{"formula": "Ag2BeSiS4", "sg": "I-4, No. 82", "case": "(1 1 0) facet", "xc": "HSE06, as a correction to r2SCAN+rVV10", "remark": "a learned potential puts a cut that couldn't be used 0.07 J/m² lower", "HSE06 ionisation potential (IP) [eV]": 6.45, "electron affinity χ calculated with HSE06 [eV]": 3.02}
{"formula": "Rb2SiF6", "sg": "Fm-3m, No. 225", "case": "(1 1 1) facet", "xc": "HSE06, as a correction to r2SCAN+rVV10", "HSE06 ionisation potential (IP) [eV]": 9.27, "electron affinity χ calculated with HSE06 [eV]": -0.53}
{"formula": "HgGa4As4Se", "sg": "R3m, No. 160", "case": "(11-20) facet", "xc": "HSE06, as a correction to r2SCAN+rVV10", "HSE06 ionisation potential (IP) [eV]": 5.32, "hybrid-functional (HSE06) electron affinity at the most stable facet [eV]": 4.18}
{"formula": "Hg2BeTe3", "sg": "Cmc21, No. 36", "case": "(1 0 0) facet", "xc": "HSE06, as a correction to r2SCAN+rVV10", "HSE06 ionisation potential (IP) [eV]": 5.27, "hybrid-functional (HSE06) electron affinity at the most stable facet [eV]": 4.06}